DFT results

NaCeBe$_2$H$_8$ (space group R-3, rhombohedral) | r²SCAN | average electron effective mass: 49.00 m0
ZnMnGeO4 (space group Pnma) | r2SCAN+U | average electron effective mass: 0.34 m0
Cs$_2$Mg(SeO$_3$)$_2$ (space group R-3m, rhombohedral) | r²SCAN | average electron effective mass: 2.60 m0
C$_4$S$_3$Cl$_4$ (space group P-1, triclinic) | r2SCAN+rVV10 | average electron effective mass: 3.50 m0
Tl$_2$Cu$_3$FeTe$_4$ (space group C222, orthorhombic) | r2SCAN+rVV10 | average electron effective mass: 0.57 m0
LiAl$_5$Se$_8$ (space group P-42m, tetragonal) | r2SCAN+rVV10 | average electron effective mass: 0.43 m0
Ce$_2$(CN$_2$)NBr (space group Cmmm, orthorhombic) | r²SCAN | average electron effective mass: 1.20 m0
Na$_3$P$_3$O$_9$·6H$_2$O (space group P-1, triclinic) | r2SCAN+rVV10 | average electron effective mass: 0.57 m0
C3H11NO7P2Zn (space group P-1) | r2SCAN+rVV10 | average electron effective mass: 0.71 m0
PrTa$_3$O$_9$ (space group P2$_1$/m, monoclinic) | r²SCAN | average electron effective mass: 0.94 m0
La2InO2 (space group I4/mmm) | r²SCAN | average electron effective mass: 1.30 m0
Ti$_5$O$_9$ (space group P-1, triclinic) | r2SCAN+U | average electron effective mass: 16.00 m0